DFT results

[HSEsol] InLi2Cl3 [#71]: calculated electronic band gap = 3.60 eV
[rev-vdW-DF2] Pd3Pt2 [#139]: calculated electronic band gap = 0.00 eV
[HSE06] Cd2KCsSPo2 [#8]: calculated electronic band gap = 1.67 eV
[HSE06] Cs6OTe2 [#225]: calculated electronic band gap = 2.36 eV
[WC] Sr3As2 [P-3m1], on the lattice of Ca3As2: calculated electronic band gap = 0.53 eV
[PBEsol] Al2SbBi [I-42d]: calculated electronic band gap = 0.54 eV
[HSE06] TaCuAg2Te4 [#111], at 6 gigapascals: calculated electronic band gap = 1.52 eV
[HSE06] Zn3BaSi [#107]: calculated electronic band gap = 0.00 eV
[HISS] ZnGa2SiAsP3 [Cm]: calculated electronic band gap = 2.33 eV
[rVV10] Ag2HfI6 [R-3]: calculated electronic band gap = 1.32 eV
[LDA] Mg2CdZn3Te6 [P3m1]: calculated electronic band gap = 0.93 eV
[HSE06] Sn2CdCuSb4 [#82]: calculated electronic band gap = 0.00 eV